First-principles data

When K adatom on free-standing single-layer hexagonal BN with a four-atom vacancy (one N plus its three nearest neighbours) whose 6 rim atoms are singly H-terminated (adsorption configuration, supercell of 74 atoms excluding the adatom) is calculated with r2SCAN+rVV10, the E$_{HOMO}$ vs. vacuum level on the side with the atom is -2.61 eV and the lowest unoccupied level relative to vacuum on the atom side is -1.75 eV.
When single iron adatom on suspended monolayer MoS$_{2}$ (1H polytype) without defects (adsorption configuration, supercell of 81 atoms excluding the adatom) is calculated with r2SCAN+rVV10, the E$_{HOMO}$ vs. vacuum level on the side with the atom is -5.04 eV and the lowest unoccupied level relative to vacuum on the atom side is -4.15 eV.
We ran HSE06+rVV10 on r2SCAN+rVV10 geometries on single Zn atom on a freestanding h-BN sheet, one layer thick, with one N atom removed (landing site when arriving from above, periodic 71-atom sheet) and found that its E$_{HOMO}$ vs. vacuum level on the side with the atom is -4.09 eV and its lowest unoccupied level relative to vacuum on the atom side is -2.45 eV.
We ran r2SCAN+rVV10 on individual Mg atom on a free-standing 1H-WSe$_{2}$ membrane with a single-atom W vacancy (landing site when arriving from above, periodic 80-atom sheet) and found that its E$_{HOMO}$ vs. vacuum level on the side with the atom is -5.14 eV and its lowest unoccupied level relative to vacuum on the atom side is -4.89 eV.
We ran HSE06+rVV10 on r2SCAN+rVV10 geometries on single Ru atom on freestanding 1H-WS$_{2}$ monolayer with two adjacent S column vacancies (four S atoms missing) (adsorption configuration, supercell of 77 atoms excluding the adatom) and found that its E$_{HOMO}$ vs. vacuum level on the side with the atom is -5.60 eV and its lowest unoccupied level relative to vacuum on the atom side is -4.52 eV.
When one Rh atom on free-standing monolayer 1H-MoTe2 with one Te vacancy in the upper face (where it lands from above, in a periodic sheet of 62 atoms) is calculated with HSE06+rVV10 on r2SCAN+rVV10 geometries, the E$_{HOMO}$ vs. vacuum level on the side with the atom is -5.17 eV and the lowest unoccupied level relative to vacuum on the atom side is -4.18 eV.
We ran r2SCAN+rVV10 on one W atom on free-standing monolayer 1H-MoSe2 with two Se vacancies, one in each face and as close as they can be (where it lands, in a periodic sheet of 79 atoms) and found that its E$_{HOMO}$ vs. vacuum level on the side with the atom is -4.96 eV and its lowest unoccupied level relative to vacuum on the atom side is -4.25 eV.
When lone gold atom on a free-standing one-layer h-BN membrane with a 21.8° pentagon/heptagon tilt grain boundary of the B-B bonded type (landing site when arriving from above, periodic 96-atom sheet) is calculated with r2SCAN+rVV10 (remark: the cell has a second, opposite boundary), the E$_{HOMO}$ vs. vacuum level on the side with the atom is -5.02 eV and the lowest unoccupied level relative to vacuum on the atom side is -3.69 eV.
When a single Pd adatom on free-standing pristine monolayer h-BN under 4% biaxial tensile strain (adsorption configuration, supercell of 72 atoms excluding the adatom) is calculated with r2SCAN+rVV10, the E$_{HOMO}$ vs. vacuum level on the side with the atom is -4.89 eV and the lowest unoccupied level relative to vacuum on the atom side is -2.50 eV.
When individual Sn atom on a free-standing 1H-WSe$_{2}$ membrane with a single-atom W vacancy (landing site when arriving from above, periodic 80-atom sheet) is calculated with HSE06+rVV10 on r2SCAN+rVV10 geometries, the E$_{HOMO}$ vs. vacuum level on the side with the atom is -5.10 eV and the lowest unoccupied level relative to vacuum on the atom side is -4.34 eV.
We ran r2SCAN+rVV10 on individual K atom on a free-standing 1H-MoSe$_{2}$ membrane with a single-atom Mo vacancy (adsorption configuration, supercell of 80 atoms excluding the adatom) and found that its E$_{HOMO}$ vs. vacuum level on the side with the atom is -4.33 eV and its lowest unoccupied level relative to vacuum on the atom side is -4.00 eV.
We ran r2SCAN+rVV10 on one Rh atom on free-standing monolayer h-BN with a six-atom hole (one ring) (where it lands, in a periodic sheet of 66 atoms) and found that its E$_{HOMO}$ vs. vacuum level on the side with the atom is -4.88 eV and its lowest unoccupied level relative to vacuum on the atom side is -3.52 eV.
When one Sb atom on free-standing monolayer 1H-WSe2 with a vacancy of one W and three of its Se neighbours (cut from the upper face) (where it lands from above, in a periodic sheet of 77 atoms) is calculated with HSE06+rVV10 on r2SCAN+rVV10 geometries, the E$_{HOMO}$ vs. vacuum level on the side with the atom is -5.23 eV and the lowest unoccupied level relative to vacuum on the atom side is -4.48 eV.
We ran r2SCAN+rVV10 on Pb adatom on free-standing 1L 1H-WS$_{2}$ with a V_W + 3V_S defect complex of adjacent sites, cut from the upper face (landing site when arriving from above, periodic 77-atom sheet) and found that its E$_{HOMO}$ vs. vacuum level on the side with the atom is -5.02 eV and its lowest unoccupied level relative to vacuum on the atom side is -4.56 eV.
We ran r2SCAN+rVV10 on one Ca atom on free-standing monolayer 1H-MoS2 with a vacancy of one Mo and all its six S neighbours (where it lands, in a periodic sheet of 74 atoms) and found that its E$_{HOMO}$ vs. vacuum level on the side with the atom is -5.55 eV and its lowest unoccupied level relative to vacuum on the atom side is -5.20 eV.
We ran HSE06+rVV10 on r2SCAN+rVV10 geometries on one Mn atom adsorbed on 6% biaxially tensile-strained free-standing monolayer h-BN with a single B vacancy (adsorption configuration, supercell of 71 atoms excluding the adatom) and found that its E$_{HOMO}$ vs. vacuum level on the side with the atom is -6.31 eV and its lowest unoccupied level relative to vacuum on the atom side is -3.81 eV.